Crystal & Space group & Case & Method & Remark & Result \\
\hline
Mo(110) (clean surface) & - & reaction MoO2Cl2 → MoO2Cl* + Cl* at a full inhibitor layer of methanethiol (bound by MeSH → CH3S* + ½ H2; 7.8 per nm²), slab cell with a surface area of 1.54 nm² & rev-vdW-DF2//r²SCAN+rVV10 & not checked against measurements; a product has no bond to the surface, and might desorb; includes a rearrangement of the surface; the inhibitors move aside, over an unknown barrier & reaction energy before product desorption, relative to the separated reactants -0.67 eV \\
Li2AuGa & F-43m & at the r2SCAN equilibrium geometry & HSE06 + Boltzmann transport with a constant mean free path & the same calculation in r2SCAN missed its lab check & ordinary R_H (295 K, B → 0) 0.555 ×10⁻¹⁰ m³/C \\
SiH3Cl adsorbed on the amorphous Al2O3 surface carrying 7.2 OH per square nanometre & - & coverage 0.90 × 10¹⁴ cm⁻², molecular state & ωB97M-V//r²SCAN+rVV10 & not checked against measurements; one small patch, and a learned potential made the glass; the surface is metastable, as it has a lower form; a bond of the surface opens & adsorbate binding energy E_b (more negative = stronger binding) -1.10 eV \\
MgO & Fm-3m & Mg-site Na (Na_Mg) & HSE06 hybrid DFT & not checked against measurements & zero-phonon energy for electron capture at a centre of charge 0 6.23 eV; reorganisation energy λ for electron capture by a centre of charge 0 0.94 eV; ⟨ħω⟩ (e⁻ capture, initial q = 0) 67 meV; lower bound on the Huang–Rhys factor S for electron capture in charge state 0 14.0; classical barrier for electron capture by multiphonon emission at a center of charge 0 7.39 eV; PL peak position for radiative electron capture by the 0 charge state 5.29 eV \\
hydroxylated m-HfO2(-111) slab with 2.3 singly coordinated and 2.3 bridge-bonded OH groups per nm² of surface & - & N atom (in C8H25N4Sn; bonded to 2 C and Sn) of reacted Sn(NMe2)4 (turned into C8H25N4Sn (with H from the slab, on Hf and O)), coverage = 0.76/nm2 & HSE06 ΔSCF on r²SCAN+rVV10 geometries & not checked against measurements; other products may be lower & shift in N 1s binding energy from that of N bonded to 2 C and Sn in tetrakis(dimethylamido)tin(IV) vapour -0.21 eV \\
free pair of neutral calcium and gallium atoms & - & ΔE = E_pair − ΣE_atom, lowest electronic state identified & scalar-relativistic r²SCAN & not checked against measurements & V(r = 0.2 Å) 11412.1 eV; V(r = 0.25 Å) 6957.9 eV; V(r = 0.3 Å) 4489.8 eV; V(r = 0.35 Å) 3058.8 eV; V(r = 0.4 Å) 2184.1 eV; V(r = 0.45 Å) 1598.2 eV \\
Si(100)-2×1:H, with a single H on every dimer atom & - & reaction butanal → C4H8O(H)* (in which the surface's Si-H bond parts, with what it took from the surface in brackets), slab cell with a surface area of 1.18 nm² & ωB97M-V//r²SCAN+rVV10 & not checked against measurements & ΔE_rxn (separated reactants → adsorbed products, surface annealed) -1.96 eV \\
gaseous IrCl4 & - & - & ωB97M(2)//PBE0-D3(BJ) & a ground state's spin is unsure & energy of the doublet relative to the quartet 13.7 kJ/mol \\
gas-phase conversion of Rh(CH2CHCH2)(CO)2 to RhI(CO)2 via protonolysis by HI with release of CH3CHCH2 & - & - & ωB97M-V//ωB97X-D3(BJ) & this method missed its lab check on transition metals' reaction enthalpies & Δ_rH(298 K) 0.7 kJ mol⁻¹; ΔG_rxn (100 °C, 1 bar) -15.3 kJ mol⁻¹; ΔG_rxn (200 °C, 1 bar) -19.3 kJ mol⁻¹; ΔG_rxn (300 °C, 1 bar) -23.2 kJ mol⁻¹; ΔG_rxn (400 °C, 1 bar) -26.9 kJ mol⁻¹ \\
HfZrO4 & Pc & Hf-site Pt (Pt_Hf), μ_tot(q = -2) = 0 μB, μ_tot(q = -3) = 1 μB, q = -3 in a metastable atomic configuration & r²SCAN + one-dimensional multiphonon theory with HSE06 coupling & one charge is never the lowest (negative U); such values missed their lab check badly, and real capture can be far faster & electron trapping cross-section at room temperature, direct multiphonon mechanism, trap charge -2 before capture 6.5e-20 cm² \\
gas-phase dissociative electron attachment e⁻ + HfCp2Cl → HfCp2⁻ + Cl & - & - & r²SCAN-D4//ωB97X-D3(BJ) & not checked against measurements & minimum energy thermochemically required for the reaction at 0 K 5.05 eV \\
H interstitial in amorphous In-Ga-Zn-O (In:Ga:Zn = 10:1:1) & - & sample #7 (177 atoms), Fermi level at the CBM, relative to ½H2 & DD-PBE0 & a learned potential made the glass; not checked against measurements & defect formation energy at the lowest-energy site, q = +1 -1.11 eV; defect formation energy at the lowest-energy site (q = -1, only the hydride counted for q = -1) 0.16 eV \\